Calculated properties

NbTaHf2N4 (P3m1), P3m1-ordered, unlike-pair fraction 10%; TPSS (remark: doubtful: it includes the strain energy of another functional's geometry); energy relative to the P3m1 ordering with 20% unlike pairs: 9.518 meV per atom
Ge2BiAsTe5 (P3m1), P3m1 order with 30% unlike pairs; MACE-MPA-0 (machine-learned potential) (remark: doubtful: it includes the strain energy of another functional's geometry); energy relative to the P3m1 ordering with 20% unlike pairs: 1.146 meV per atom
Sc2GaInN4 (P3m1), P3m1-ordered, unlike-pair fraction 30%; RPBE (remark: doubtful: it includes the strain energy of another functional's geometry); energy relative to the P3m1 ordering with 20% unlike pairs: 2.000 meV per atom
Mo2W2TaC5 (P3m1), P3m1-ordered, unlike-pair fraction 7%; DFT (LDA) (remark: doubtful: it includes the strain energy of another functional's geometry); energy relative to the P3m1 ordering with 20% unlike pairs: -0.272 meV per atom
Zn4S2SeTe (P3m1), P3m1-ordered, unlike-pair fraction 30%; DFT-PBE; energy relative to the P3m1 ordering with 20% unlike pairs: 0.434 meV per atom
ZnHgCd2S4 (P3m1), P3m1-ordered, unlike-pair fraction 10%; DFT-PBEsol; energy relative to the P3m1 ordering with 20% unlike pairs: 0.135 meV per atom
ZnCdMg2Te4 (P3m1), P3m1-ordered, unlike-pair fraction 10%; DFT (LDA) (remark: doubtful: the cell isn't fully relaxed); energy relative to the P3m1 ordering with 20% unlike pairs: -0.302 meV per atom
Pt5S7Se3 (P3m1), P3m1-ordered, unlike-pair fraction 30%; DFT-PBE (remark: doubtful: it includes the strain energy of another functional's geometry); energy relative to the P3m1 ordering with 20% unlike pairs: -0.033 meV per atom
NbTa2HfN4 (P-6m2), P-6m2-ordered, unlike-pair fraction 20%; DFT (r2SCAN) (remark: doubtful: it includes the strain energy of another functional's geometry); energy relative to the P3m1 ordering with 20% unlike pairs: 2.521 meV per atom
Hg4S2SeTe (P3m1), P3m1 order with 30% unlike pairs; PW91 (remark: doubtful: it includes the strain energy of another functional's geometry); energy relative to the P3m1 ordering with 20% unlike pairs: 0.112 meV per atom